DFT results

According to DD-PBE0 on HSE06 geometries, Mg<sub>Hf</sub>–F<sub>O</sub> in HZO (HfZrO<sub>4</sub>) in #7 (polar orthorhombic phase, Hf and Zr in alternate (001) planes, charge 0, spin 1/2, on the O site with 1 Hf and 2 Zr at a mean 2.11 Å, about C1 symmetry, nucleus: F with 2 Zr at 2.11 to 2.25 Å and 1 Mg at 2.28 Å, part of the defect, 3.03 Å from the atom with the most spin) (remark: this charge is never the stable one) has a Fermi contact hyperfine constant for ¹⁹F of -1.36 MHz, an axial component b of the fluorine-19 hyperfine interaction (A∥ = a<sub>iso</sub> + 2b) of 4.23 MHz and a net spin within the atom's Voronoi cell of 0.001 electrons.